Relaxed structures from a DFT study of NO adsorbed on Ir(111) precovered with 1.9 (Cp) per nm²

They can include metastable forms and reference structures, such as a clean host or a free molecule. Learned potentials proposed many of the starting structures, and made any amorphous part.

A slab (C15H15Ir150NO), relaxed in rev-vdW-DF2 with the first 100 atoms held:
182
Lattice="13.643 0 0 -6.8215 11.8152 0 0 0 27.5" pbc="T T F"
Ir 1.364 0.788 6
Ir 4.093 0.788 6
Ir 6.821 0.788 6
Ir 9.55 0.788 6
Ir 12.279 0.788 6
Ir 0 3.151 6
Ir 2.729 3.151 6
Ir 5.457 3.151 6
Ir 8.186 3.151 6
Ir 10.914 3.151 6
Ir -1.364 5.514 6
Ir 1.364 5.514 6
Ir 4.093 5.514 6
Ir 6.822 5.514 6
Ir 9.55 5.514 6
Ir -2.729 7.877 6
Ir 0 7.877 6
Ir 2.729 7.877 6
Ir 5.457 7.877 6
Ir 8.186 7.877 6
Ir -4.093 10.24 6
Ir -1.364 10.24 6
Ir 1.364 10.24 6
Ir 4.093 10.24 6
Ir 6.822 10.24 6
Ir 0 0 8.228
Ir 2.729 0 8.228
Ir 5.457 0 8.228
Ir 8.186 0 8.228
Ir 10.914 0 8.228
Ir -1.364 2.363 8.228
Ir 1.364 2.363 8.228
Ir 4.093 2.363 8.228
Ir 6.822 2.363 8.228
Ir 9.55 2.363 8.228
Ir -2.729 4.726 8.228
Ir 0 4.726 8.228
Ir 2.729 4.726 8.228
Ir 5.457 4.726 8.228
Ir 8.186 4.726 8.228
Ir -4.093 7.089 8.228
Ir -1.364 7.089 8.228
Ir 1.364 7.089 8.228
Ir 4.093 7.089 8.228
Ir 6.821 7.089 8.228
Ir -5.457 9.452 8.228
Ir -2.729 9.452 8.228
Ir 0 9.452 8.228
Ir 2.729 9.452 8.228
Ir 5.457 9.452 8.228
Ir 0 1.575 10.456
Ir 2.729 1.575 10.456
Ir 5.457 1.575 10.456
Ir 8.186 1.575 10.456
Ir 10.914 1.575 10.456
Ir -1.364 3.938 10.456
Ir 1.364 3.938 10.456
Ir 4.093 3.938 10.456
Ir 6.822 3.938 10.456
Ir 9.55 3.938 10.456
Ir -2.729 6.301 10.456
Ir 0 6.301 10.456
Ir 2.729 6.301 10.456
Ir 5.457 6.301 10.456
Ir 8.186 6.301 10.456
Ir -4.093 8.665 10.456
Ir -1.364 8.665 10.456
Ir 1.364 8.665 10.456
Ir 4.093 8.665 10.456
Ir 6.821 8.665 10.456
Ir -5.457 11.027 10.456
Ir -2.729 11.027 10.456
Ir 0 11.027 10.456
Ir 2.729 11.027 10.456
Ir 5.457 11.027 10.456
Ir 1.364 0.788 12.684
Ir 4.093 0.788 12.684
Ir 6.821 0.788 12.684
Ir 9.55 0.788 12.684
Ir 12.279 0.788 12.684
Ir 0 3.151 12.684
Ir 2.729 3.151 12.684
Ir 5.457 3.151 12.684
Ir 8.186 3.151 12.684
Ir 10.914 3.151 12.684
Ir -1.364 5.514 12.684
Ir 1.364 5.514 12.684
Ir 4.093 5.514 12.684
Ir 6.822 5.514 12.684
Ir 9.55 5.514 12.684
Ir -2.729 7.877 12.684
Ir 0 7.877 12.684
Ir 2.729 7.877 12.684
Ir 5.457 7.877 12.684
Ir 8.186 7.877 12.684
Ir -4.093 10.24 12.684
Ir -1.364 10.24 12.684
Ir 1.364 10.24 12.684
Ir 4.093 10.24 12.684
Ir 6.822 10.24 12.684
Ir 5.451 0.004 14.896
Ir 8.192 0.004 14.894
Ir 10.92 0.015 14.912
Ir 1.37 2.365 14.89
Ir 4.093 2.364 14.876
Ir 6.821 2.365 14.908
Ir 9.554 2.365 14.913
Ir 12.262 2.354 14.91
Ir -0.01 4.743 14.912
Ir 2.731 4.728 14.904
Ir 5.456 4.718 14.896
Ir 8.204 4.726 14.911
Ir 10.904 4.715 14.905
Ir -4.086 7.105 14.912
Ir -1.349 7.081 14.905
Ir 1.361 7.092 14.912
Ir 4.089 7.087 14.894
Ir 6.823 7.099 14.903
Ir -2.742 9.441 14.906
Ir 0.017 9.443 14.909
Ir 5.464 9.449 14.901
Ir -5.453 9.453 14.914
Ir 2.713 9.45 14.915
Ir -6.807 11.811 14.906
Ir -4.099 11.814 14.912
Ir 1.331 3.92 17.043
Ir 6.821 3.978 17.046
Ir -1.377 8.671 17.042
Ir 4.115 8.676 17.05
Ir -2.692 11.008 17.038
Ir 5.444 11.033 17.05
Ir 0.022 1.58 17.065
Ir 2.696 1.589 17.141
Ir 8.161 1.561 17.133
Ir -1.353 3.946 17.052
Ir -2.73 6.303 17.063
Ir 2.758 6.289 17.133
Ir 5.451 6.294 17.075
Ir 8.186 6.288 17.054
Ir -0.01 11.047 17.067
Ir 2.737 11.011 17.057
Ir 5.485 1.548 17.164
Ir 4.102 3.973 17.166
Ir 6.79 8.648 17.157
Ir 10.931 1.554 17.282
Ir 9.54 3.963 17.277
Ir -0.016 6.285 17.277
Ir -4.077 8.642 17.28
Ir 1.373 8.693 17.276
Ir -5.465 11.051 17.27
N 4.095 2.353 18.457
C 8.64 1.848 19.191
C 2.267 6.571 19.188
C 7.308 8.946 19.203
C 10.017 1.271 19.277
C 10.987 2.332 19.322
C 8.838 3.328 19.273
C 10.245 3.626 19.319
C 0.888 5.998 19.272
C -0.078 7.064 19.318
C 2.072 8.051 19.272
C 0.667 8.356 19.318
C 8.692 8.379 19.28
C -3.991 9.449 19.317
C 7.5 10.427 19.281
C -4.74 10.738 19.315
H 10.192 0.27 19.672
O 4.084 2.332 19.686
H 8.062 3.983 19.672
H 0.713 4.998 19.672
H 8.875 7.384 19.688
H 2.849 8.707 19.668
H 6.724 11.084 19.677
H -4.319 11.647 19.746
H 7.856 1.405 19.816
H 11.977 2.242 19.771
H 10.668 4.524 19.77
H 3.046 6.118 19.814
H -1.066 6.975 19.772
H 6.54 8.495 19.844
H 0.25 9.259 19.765
H -2.998 9.372 19.76

A slab (C15H15Ir150NO), relaxed in rev-vdW-DF2 with the first 100 atoms held:
182
Lattice="13.643 0 0 -6.8215 11.8152 0 0 0 27.5" pbc="T T F"
Ir 1.364 0.788 6
Ir 4.093 0.788 6
Ir 6.821 0.788 6
Ir 9.55 0.788 6
Ir 12.279 0.788 6
Ir 0 3.151 6
Ir 2.729 3.151 6
Ir 5.457 3.151 6
Ir 8.186 3.151 6
Ir 10.914 3.151 6
Ir -1.364 5.514 6
Ir 1.364 5.514 6
Ir 4.093 5.514 6
Ir 6.822 5.514 6
Ir 9.55 5.514 6
Ir -2.729 7.877 6
Ir 0 7.877 6
Ir 2.729 7.877 6
Ir 5.457 7.877 6
Ir 8.186 7.877 6
Ir -4.093 10.24 6
Ir -1.364 10.24 6
Ir 1.364 10.24 6
Ir 4.093 10.24 6
Ir 6.822 10.24 6
Ir 0 0 8.228
Ir 2.729 0 8.228
Ir 5.457 0 8.228
Ir 8.186 0 8.228
Ir 10.914 0 8.228
Ir -1.364 2.363 8.228
Ir 1.364 2.363 8.228
Ir 4.093 2.363 8.228
Ir 6.822 2.363 8.228
Ir 9.55 2.363 8.228
Ir -2.729 4.726 8.228
Ir 0 4.726 8.228
Ir 2.729 4.726 8.228
Ir 5.457 4.726 8.228
Ir 8.186 4.726 8.228
Ir -4.093 7.089 8.228
Ir -1.364 7.089 8.228
Ir 1.364 7.089 8.228
Ir 4.093 7.089 8.228
Ir 6.821 7.089 8.228
Ir -5.457 9.452 8.228
Ir -2.729 9.452 8.228
Ir 0 9.452 8.228
Ir 2.729 9.452 8.228
Ir 5.457 9.452 8.228
Ir 0 1.575 10.456
Ir 2.729 1.575 10.456
Ir 5.457 1.575 10.456
Ir 8.186 1.575 10.456
Ir 10.914 1.575 10.456
Ir -1.364 3.938 10.456
Ir 1.364 3.938 10.456
Ir 4.093 3.938 10.456
Ir 6.822 3.938 10.456
Ir 9.55 3.938 10.456
Ir -2.729 6.301 10.456
Ir 0 6.301 10.456
Ir 2.729 6.301 10.456
Ir 5.457 6.301 10.456
Ir 8.186 6.301 10.456
Ir -4.093 8.665 10.456
Ir -1.364 8.665 10.456
Ir 1.364 8.665 10.456
Ir 4.093 8.665 10.456
Ir 6.821 8.665 10.456
Ir -5.457 11.027 10.456
Ir -2.729 11.027 10.456
Ir 0 11.027 10.456
Ir 2.729 11.027 10.456
Ir 5.457 11.027 10.456
Ir 1.364 0.788 12.684
Ir 4.093 0.788 12.684
Ir 6.821 0.788 12.684
Ir 9.55 0.788 12.684
Ir 12.279 0.788 12.684
Ir 0 3.151 12.684
Ir 2.729 3.151 12.684
Ir 5.457 3.151 12.684
Ir 8.186 3.151 12.684
Ir 10.914 3.151 12.684
Ir -1.364 5.514 12.684
Ir 1.364 5.514 12.684
Ir 4.093 5.514 12.684
Ir 6.822 5.514 12.684
Ir 9.55 5.514 12.684
Ir -2.729 7.877 12.684
Ir 0 7.877 12.684
Ir 2.729 7.877 12.684
Ir 5.457 7.877 12.684
Ir 8.186 7.877 12.684
Ir -4.093 10.24 12.684
Ir -1.364 10.24 12.684
Ir 1.364 10.24 12.684
Ir 4.093 10.24 12.684
Ir 6.822 10.24 12.684
Ir -1.368 2.375 14.906
Ir 1.362 2.376 14.899
Ir 4.092 2.36 14.888
Ir 6.846 2.363 14.922
Ir 9.539 2.362 14.906
Ir -0.002 4.723 14.912
Ir 2.711 4.713 14.912
Ir 5.466 4.729 14.897
Ir 8.187 4.727 14.874
Ir 10.918 4.717 14.922
Ir -4.094 7.096 14.918
Ir -1.36 7.086 14.894
Ir 1.357 7.084 14.898
Ir 4.091 7.092 14.888
Ir 6.83 7.096 14.915
Ir -2.74 9.439 14.915
Ir 5.468 9.442 14.907
Ir 8.188 9.444 14.911
Ir 0.005 9.46 14.899
Ir 2.732 9.473 14.914
Ir -6.819 11.811 14.902
Ir -4.098 11.807 14.902
Ir -1.36 11.811 14.905
Ir 1.368 11.812 14.914
Ir 4.081 11.81 14.909
Ir 0.002 1.545 17.041
Ir 10.927 1.577 17.046
Ir -2.701 6.33 17.044
Ir 5.449 11.032 17.047
Ir 2.743 1.574 17.066
Ir 5.419 1.591 17.058
Ir 4.108 3.929 17.075
Ir 9.564 3.923 17.128
Ir 0.006 6.329 17.149
Ir 2.754 6.315 17.052
Ir 5.401 6.309 17.066
Ir 8.181 6.276 17.093
Ir 1.368 8.636 17.06
Ir 4.088 8.643 17.068
Ir -1.354 8.658 17.068
Ir -2.712 11.043 17.056
Ir -0.027 11 17.146
Ir 6.773 3.931 17.152
Ir -5.457 11.061 17.153
Ir 8.169 1.552 17.255
Ir -1.384 3.933 17.261
Ir 1.398 3.933 17.273
Ir -4.065 8.661 17.275
Ir 6.797 8.654 17.263
Ir 2.743 10.996 17.284
N 8.193 4.703 18.453
C -0.005 5.73 19.195
C -5.46 10.463 19.198
C 0.48 11.278 19.197
C 7.479 0.945 19.27
C 8.876 1.267 19.315
C -0.74 3.45 19.308
C 0.75 3.457 19.313
C -1.188 4.816 19.268
C 1.184 4.826 19.276
C -4.715 8.186 19.319
C 7.438 8.185 19.315
C -4.275 9.553 19.28
C 6.999 9.552 19.275
C 1.868 10.723 19.282
C 2.817 11.803 19.324
H 6.697 1.603 19.651
H 9.272 2.188 19.747
H -1.311 2.629 19.743
O 8.224 4.724 19.687
H -2.149 5.144 19.67
H 2.139 5.17 19.675
H 6.869 7.362 19.748
H 2.063 9.728 19.686
H -3.32 9.896 19.68
H 6.041 9.889 19.674
H 1.328 2.642 19.751
H -0.011 6.619 19.839
H -4.151 7.363 19.759
H -0.287 10.825 19.836
H -5.461 11.351 19.841
H 3.812 11.731 19.765

A slab (C15H15Ir150NO), relaxed in rev-vdW-DF2 with the first 100 atoms held:
182
Lattice="13.643 0 0 -6.8215 11.8152 0 0 0 27.5" pbc="T T F"
Ir 1.364 0.788 6
Ir 4.093 0.788 6
Ir 6.821 0.788 6
Ir 9.55 0.788 6
Ir 12.279 0.788 6
Ir 0 3.151 6
Ir 2.729 3.151 6
Ir 5.457 3.151 6
Ir 8.186 3.151 6
Ir 10.914 3.151 6
Ir -1.364 5.514 6
Ir 1.364 5.514 6
Ir 4.093 5.514 6
Ir 6.822 5.514 6
Ir 9.55 5.514 6
Ir -2.729 7.877 6
Ir 0 7.877 6
Ir 2.729 7.877 6
Ir 5.457 7.877 6
Ir 8.186 7.877 6
Ir -4.093 10.24 6
Ir -1.364 10.24 6
Ir 1.364 10.24 6
Ir 4.093 10.24 6
Ir 6.822 10.24 6
Ir 0 0 8.228
Ir 2.729 0 8.228
Ir 5.457 0 8.228
Ir 8.186 0 8.228
Ir 10.914 0 8.228
Ir -1.364 2.363 8.228
Ir 1.364 2.363 8.228
Ir 4.093 2.363 8.228
Ir 6.822 2.363 8.228
Ir 9.55 2.363 8.228
Ir -2.729 4.726 8.228
Ir 0 4.726 8.228
Ir 2.729 4.726 8.228
Ir 5.457 4.726 8.228
Ir 8.186 4.726 8.228
Ir -4.093 7.089 8.228
Ir -1.364 7.089 8.228
Ir 1.364 7.089 8.228
Ir 4.093 7.089 8.228
Ir 6.821 7.089 8.228
Ir -5.457 9.452 8.228
Ir -2.729 9.452 8.228
Ir 0 9.452 8.228
Ir 2.729 9.452 8.228
Ir 5.457 9.452 8.228
Ir 0 1.575 10.456
Ir 2.729 1.575 10.456
Ir 5.457 1.575 10.456
Ir 8.186 1.575 10.456
Ir 10.914 1.575 10.456
Ir -1.364 3.938 10.456
Ir 1.364 3.938 10.456
Ir 4.093 3.938 10.456
Ir 6.822 3.938 10.456
Ir 9.55 3.938 10.456
Ir -2.729 6.301 10.456
Ir 0 6.301 10.456
Ir 2.729 6.301 10.456
Ir 5.457 6.301 10.456
Ir 8.186 6.301 10.456
Ir -4.093 8.665 10.456
Ir -1.364 8.665 10.456
Ir 1.364 8.665 10.456
Ir 4.093 8.665 10.456
Ir 6.821 8.665 10.456
Ir -5.457 11.027 10.456
Ir -2.729 11.027 10.456
Ir 0 11.027 10.456
Ir 2.729 11.027 10.456
Ir 5.457 11.027 10.456
Ir 1.364 0.788 12.684
Ir 4.093 0.788 12.684
Ir 6.821 0.788 12.684
Ir 9.55 0.788 12.684
Ir 12.279 0.788 12.684
Ir 0 3.151 12.684
Ir 2.729 3.151 12.684
Ir 5.457 3.151 12.684
Ir 8.186 3.151 12.684
Ir 10.914 3.151 12.684
Ir -1.364 5.514 12.684
Ir 1.364 5.514 12.684
Ir 4.093 5.514 12.684
Ir 6.822 5.514 12.684
Ir 9.55 5.514 12.684
Ir -2.729 7.877 12.684
Ir 0 7.877 12.684
Ir 2.729 7.877 12.684
Ir 5.457 7.877 12.684
Ir 8.186 7.877 12.684
Ir -4.093 10.24 12.684
Ir -1.364 10.24 12.684
Ir 1.364 10.24 12.684
Ir 4.093 10.24 12.684
Ir 6.822 10.24 12.684
Ir 5.452 0.003 14.894
Ir 8.191 0.012 14.897
Ir 10.915 0.014 14.905
Ir 12.264 2.349 14.917
Ir 1.371 2.366 14.891
Ir 4.091 2.364 14.876
Ir 6.825 2.353 14.924
Ir 9.551 2.359 14.915
Ir -0.009 4.744 14.91
Ir 2.73 4.727 14.906
Ir 5.456 4.718 14.896
Ir 8.194 4.724 14.898
Ir 10.912 4.718 14.898
Ir -4.087 7.107 14.913
Ir -1.349 7.081 14.904
Ir 1.361 7.092 14.912
Ir 4.089 7.085 14.893
Ir 6.824 7.099 14.903
Ir -2.742 9.441 14.904
Ir 0.016 9.443 14.908
Ir -5.454 9.452 14.915
Ir 2.714 9.451 14.916
Ir 5.463 9.451 14.901
Ir -6.807 11.811 14.905
Ir -4.101 11.814 14.911
Ir 1.334 3.922 17.043
Ir 6.823 3.98 17.046
Ir -1.376 8.671 17.041
Ir 4.114 8.681 17.049
Ir -2.696 11.005 17.037
Ir 2.737 11.012 17.049
Ir 5.447 11.034 17.045
Ir 0.019 1.581 17.071
Ir 2.694 1.589 17.144
Ir -1.353 3.947 17.059
Ir 9.551 3.97 17.148
Ir -2.73 6.291 17.065
Ir 2.757 6.291 17.134
Ir 5.454 6.292 17.077
Ir 8.186 6.279 17.053
Ir -0.021 11.042 17.061
Ir 5.469 1.543 17.155
Ir 4.098 3.974 17.164
Ir 6.789 8.649 17.156
Ir 8.16 1.577 17.257
Ir 10.941 1.573 17.283
Ir -0.018 6.285 17.276
Ir -4.079 8.638 17.276
Ir 1.372 8.693 17.276
Ir -5.466 11.049 17.271
N 4.095 2.36 18.459
C 9.545 3.378 19.196
C 2.262 6.572 19.189
C 7.312 8.942 19.201
C 8.782 1.109 19.311
C 10.271 1.096 19.319
C 8.351 2.479 19.268
C 10.724 2.46 19.281
C 0.884 5.998 19.272
C -0.083 7.062 19.317
C 2.067 8.052 19.272
C 0.661 8.355 19.317
C 8.694 8.373 19.276
C -3.988 9.443 19.313
C 7.504 10.423 19.281
C -4.735 10.732 19.314
H 8.196 0.299 19.746
O 4.095 2.343 19.689
H 7.392 2.823 19.659
H 11.68 2.793 19.689
H 0.709 4.997 19.671
H 8.877 7.377 19.68
H 2.844 8.708 19.669
H 6.732 11.082 19.681
H -4.313 11.641 19.747
H 10.833 0.272 19.761
H 9.548 4.266 19.84
H 3.041 6.119 19.815
H -1.072 6.97 19.768
H 6.545 8.491 19.844
H 0.241 9.256 19.767
H -2.994 9.364 19.755

A slab (C15H15Ir150NO), relaxed in rev-vdW-DF2 with the first 100 atoms held:
182
Lattice="13.643 0 0 -6.8215 11.8152 0 0 0 27.5" pbc="T T F"
Ir 1.364 0.788 6
Ir 4.093 0.788 6
Ir 6.821 0.788 6
Ir 9.55 0.788 6
Ir 12.279 0.788 6
Ir 0 3.151 6
Ir 2.729 3.151 6
Ir 5.457 3.151 6
Ir 8.186 3.151 6
Ir 10.914 3.151 6
Ir -1.364 5.514 6
Ir 1.364 5.514 6
Ir 4.093 5.514 6
Ir 6.822 5.514 6
Ir 9.55 5.514 6
Ir -2.729 7.877 6
Ir 0 7.877 6
Ir 2.729 7.877 6
Ir 5.457 7.877 6
Ir 8.186 7.877 6
Ir -4.093 10.24 6
Ir -1.364 10.24 6
Ir 1.364 10.24 6
Ir 4.093 10.24 6
Ir 6.822 10.24 6
Ir 0 0 8.228
Ir 2.729 0 8.228
Ir 5.457 0 8.228
Ir 8.186 0 8.228
Ir 10.914 0 8.228
Ir -1.364 2.363 8.228
Ir 1.364 2.363 8.228
Ir 4.093 2.363 8.228
Ir 6.822 2.363 8.228
Ir 9.55 2.363 8.228
Ir -2.729 4.726 8.228
Ir 0 4.726 8.228
Ir 2.729 4.726 8.228
Ir 5.457 4.726 8.228
Ir 8.186 4.726 8.228
Ir -4.093 7.089 8.228
Ir -1.364 7.089 8.228
Ir 1.364 7.089 8.228
Ir 4.093 7.089 8.228
Ir 6.821 7.089 8.228
Ir -5.457 9.452 8.228
Ir -2.729 9.452 8.228
Ir 0 9.452 8.228
Ir 2.729 9.452 8.228
Ir 5.457 9.452 8.228
Ir 0 1.575 10.456
Ir 2.729 1.575 10.456
Ir 5.457 1.575 10.456
Ir 8.186 1.575 10.456
Ir 10.914 1.575 10.456
Ir -1.364 3.938 10.456
Ir 1.364 3.938 10.456
Ir 4.093 3.938 10.456
Ir 6.822 3.938 10.456
Ir 9.55 3.938 10.456
Ir -2.729 6.301 10.456
Ir 0 6.301 10.456
Ir 2.729 6.301 10.456
Ir 5.457 6.301 10.456
Ir 8.186 6.301 10.456
Ir -4.093 8.665 10.456
Ir -1.364 8.665 10.456
Ir 1.364 8.665 10.456
Ir 4.093 8.665 10.456
Ir 6.821 8.665 10.456
Ir -5.457 11.027 10.456
Ir -2.729 11.027 10.456
Ir 0 11.027 10.456
Ir 2.729 11.027 10.456
Ir 5.457 11.027 10.456
Ir 1.364 0.788 12.684
Ir 4.093 0.788 12.684
Ir 6.821 0.788 12.684
Ir 9.55 0.788 12.684
Ir 12.279 0.788 12.684
Ir 0 3.151 12.684
Ir 2.729 3.151 12.684
Ir 5.457 3.151 12.684
Ir 8.186 3.151 12.684
Ir 10.914 3.151 12.684
Ir -1.364 5.514 12.684
Ir 1.364 5.514 12.684
Ir 4.093 5.514 12.684
Ir 6.822 5.514 12.684
Ir 9.55 5.514 12.684
Ir -2.729 7.877 12.684
Ir 0 7.877 12.684
Ir 2.729 7.877 12.684
Ir 5.457 7.877 12.684
Ir 8.186 7.877 12.684
Ir -4.093 10.24 12.684
Ir -1.364 10.24 12.684
Ir 1.364 10.24 12.684
Ir 4.093 10.24 12.684
Ir 6.822 10.24 12.684
Ir 2.726 0.001 14.907
Ir -1.358 2.353 14.906
Ir 1.364 2.361 14.875
Ir 4.088 2.368 14.908
Ir 6.827 2.376 14.918
Ir 9.553 2.353 14.897
Ir 0.002 4.718 14.894
Ir 2.735 4.711 14.909
Ir 5.464 4.729 14.905
Ir 8.169 4.715 14.907
Ir 10.908 4.727 14.89
Ir -4.095 7.105 14.909
Ir -1.367 7.109 14.903
Ir 1.366 7.09 14.887
Ir 4.111 7.089 14.92
Ir 6.811 7.08 14.905
Ir -5.449 9.44 14.907
Ir -2.73 9.448 14.91
Ir -0.01 9.445 14.906
Ir 2.732 9.47 14.908
Ir 5.455 9.467 14.908
Ir -1.372 11.813 14.9
Ir 1.373 11.803 14.913
Ir 4.099 11.812 14.911
Ir 6.818 11.808 14.923
Ir -2.734 6.264 17.041
Ir 8.199 6.305 17.049
Ir -5.468 10.995 17.047
Ir 5.459 1.549 17.057
Ir 0.019 1.593 17.111
Ir 8.176 1.579 17.054
Ir 10.925 1.606 17.14
Ir 4.107 3.947 17.114
Ir 9.568 3.936 17.064
Ir -1.398 3.974 17.066
Ir 0.02 6.289 17.071
Ir 2.694 6.322 17.056
Ir 1.358 8.648 17.065
Ir 4.089 8.649 17.051
Ir 6.822 8.662 17.061
Ir 0.018 11.028 17.05
Ir -2.726 11.052 17.144
Ir 2.768 1.553 17.153
Ir 1.352 3.988 17.154
Ir 6.844 3.917 17.28
Ir 5.45 6.329 17.276
Ir -4.114 8.649 17.275
Ir -1.335 8.653 17.274
Ir 2.703 11.022 17.275
Ir 5.484 11.025 17.283
N 1.399 2.377 18.452
C 10.924 1.03 19.195
C 4.56 4.204 19.182
C -2.735 10.469 19.194
C 9.731 0.132 19.271
C 12.101 0.112 19.291
C 5.938 3.634 19.276
C 6.903 4.699 19.324
C 4.752 5.684 19.273
C 6.156 5.989 19.322
C -3.463 8.185 19.314
C -1.972 8.195 19.315
C -3.914 9.551 19.274
C -1.545 9.567 19.276
C 3.336 10.574 19.317
C 4.826 10.564 19.326
H 13.053 0.449 19.704
H 8.776 0.483 19.666
O 1.395 2.354 19.684
H 6.116 2.633 19.671
H 3.971 6.336 19.668
H -4.868 9.889 19.681
H -0.59 9.915 19.673
H 10.931 1.928 19.825
H 3.767 3.748 19.788
H 7.894 4.61 19.77
H 6.573 6.89 19.774
H -4.024 7.363 19.759
H -1.396 7.382 19.756
H 5.388 9.741 19.77
H 2.756 9.763 19.761
H -2.745 11.363 19.831

A slab (C15H15Ir150), relaxed in rev-vdW-DF2 with the first 100 atoms held:
180
Lattice="13.643 0 0 -6.8215 11.8152 0 0 0 27.5" pbc="T T F"
Ir 1.364 0.788 6
Ir 4.093 0.788 6
Ir 6.821 0.788 6
Ir 9.55 0.788 6
Ir 12.279 0.788 6
Ir 0 3.151 6
Ir 2.729 3.151 6
Ir 5.457 3.151 6
Ir 8.186 3.151 6
Ir 10.914 3.151 6
Ir -1.364 5.514 6
Ir 1.364 5.514 6
Ir 4.093 5.514 6
Ir 6.822 5.514 6
Ir 9.55 5.514 6
Ir -2.729 7.877 6
Ir 0 7.877 6
Ir 2.729 7.877 6
Ir 5.457 7.877 6
Ir 8.186 7.877 6
Ir -4.093 10.24 6
Ir -1.364 10.24 6
Ir 1.364 10.24 6
Ir 4.093 10.24 6
Ir 6.822 10.24 6
Ir 0 0 8.228
Ir 2.729 0 8.228
Ir 5.457 0 8.228
Ir 8.186 0 8.228
Ir 10.914 0 8.228
Ir -1.364 2.363 8.228
Ir 1.364 2.363 8.228
Ir 4.093 2.363 8.228
Ir 6.822 2.363 8.228
Ir 9.55 2.363 8.228
Ir -2.729 4.726 8.228
Ir 0 4.726 8.228
Ir 2.729 4.726 8.228
Ir 5.457 4.726 8.228
Ir 8.186 4.726 8.228
Ir -4.093 7.089 8.228
Ir -1.364 7.089 8.228
Ir 1.364 7.089 8.228
Ir 4.093 7.089 8.228
Ir 6.821 7.089 8.228
Ir -5.457 9.452 8.228
Ir -2.729 9.452 8.228
Ir 0 9.452 8.228
Ir 2.729 9.452 8.228
Ir 5.457 9.452 8.228
Ir 0 1.575 10.456
Ir 2.729 1.575 10.456
Ir 5.457 1.575 10.456
Ir 8.186 1.575 10.456
Ir 10.914 1.575 10.456
Ir -1.364 3.938 10.456
Ir 1.364 3.938 10.456
Ir 4.093 3.938 10.456
Ir 6.822 3.938 10.456
Ir 9.55 3.938 10.456
Ir -2.729 6.301 10.456
Ir 0 6.301 10.456
Ir 2.729 6.301 10.456
Ir 5.457 6.301 10.456
Ir 8.186 6.301 10.456
Ir -4.093 8.665 10.456
Ir -1.364 8.665 10.456
Ir 1.364 8.665 10.456
Ir 4.093 8.665 10.456
Ir 6.821 8.665 10.456
Ir -5.457 11.027 10.456
Ir -2.729 11.027 10.456
Ir 0 11.027 10.456
Ir 2.729 11.027 10.456
Ir 5.457 11.027 10.456
Ir 1.364 0.788 12.684
Ir 4.093 0.788 12.684
Ir 6.821 0.788 12.684
Ir 9.55 0.788 12.684
Ir 12.279 0.788 12.684
Ir 0 3.151 12.684
Ir 2.729 3.151 12.684
Ir 5.457 3.151 12.684
Ir 8.186 3.151 12.684
Ir 10.914 3.151 12.684
Ir -1.364 5.514 12.684
Ir 1.364 5.514 12.684
Ir 4.093 5.514 12.684
Ir 6.822 5.514 12.684
Ir 9.55 5.514 12.684
Ir -2.729 7.877 12.684
Ir 0 7.877 12.684
Ir 2.729 7.877 12.684
Ir 5.457 7.877 12.684
Ir 8.186 7.877 12.684
Ir -4.093 10.24 12.684
Ir -1.364 10.24 12.684
Ir 1.364 10.24 12.684
Ir 4.093 10.24 12.684
Ir 6.822 10.24 12.684
Ir -1.366 2.374 14.911
Ir 1.363 2.375 14.901
Ir 4.091 2.36 14.892
Ir 6.842 2.352 14.911
Ir 9.546 2.351 14.899
Ir -2.714 4.712 14.918
Ir -0.001 4.722 14.912
Ir 2.713 4.713 14.912
Ir 5.458 4.726 14.893
Ir 8.189 4.726 14.895
Ir -4.091 7.104 14.91
Ir -1.361 7.085 14.901
Ir 1.358 7.084 14.903
Ir 4.092 7.09 14.892
Ir 6.827 7.106 14.903
Ir -5.455 9.448 14.914
Ir -2.738 9.439 14.916
Ir 5.467 9.441 14.909
Ir 0.005 9.457 14.903
Ir 2.732 9.471 14.918
Ir -6.818 11.812 14.904
Ir -4.098 11.808 14.903
Ir -1.357 11.81 14.903
Ir 1.37 11.813 14.914
Ir 4.082 11.809 14.907
Ir -0.003 1.548 17.044
Ir 10.925 1.58 17.046
Ir 8.179 6.264 17.047
Ir 5.447 11.032 17.047
Ir 2.75 1.577 17.069
Ir 5.427 1.595 17.054
Ir 4.109 3.933 17.074
Ir 6.817 3.957 17.077
Ir 9.53 3.953 17.068
Ir -2.741 6.308 17.052
Ir 0.001 6.328 17.149
Ir 2.763 6.313 17.055
Ir 5.442 6.287 17.075
Ir 1.369 8.637 17.063
Ir 4.092 8.641 17.071
Ir -1.355 8.657 17.072
Ir -2.708 11.047 17.057
Ir -0.024 11.012 17.146
Ir -5.457 11.061 17.152
Ir 8.169 1.604 17.267
Ir -1.392 3.934 17.275
Ir 1.397 3.935 17.27
Ir -4.064 8.66 17.274
Ir 6.795 8.655 17.269
Ir 2.741 11.004 17.279
C 0.003 5.737 19.196
C -5.456 10.461 19.196
C 0.486 11.306 19.195
C 9.648 0.003 19.317
C 7.492 0.974 19.271
C 8.894 1.287 19.313
C -0.73 3.455 19.313
C 0.76 3.462 19.311
C -1.178 4.821 19.274
C 1.193 4.833 19.274
C -4.711 8.184 19.313
C 7.443 8.182 19.312
C -4.27 9.552 19.276
C 7.002 9.55 19.273
C 1.871 10.744 19.278
H 6.714 1.629 19.666
H 1.339 2.648 19.748
H -2.134 5.155 19.683
H 2.149 5.176 19.671
H 6.869 7.363 19.746
H 2.06 9.749 19.684
H -3.316 9.893 19.678
H 6.047 9.886 19.679
H 9.304 2.197 19.753
H -1.296 2.633 19.755
H -0.002 6.627 19.837
H -4.141 7.365 19.754
H -0.282 10.857 19.836
H -5.456 11.347 19.843
H 3.822 11.741 19.756
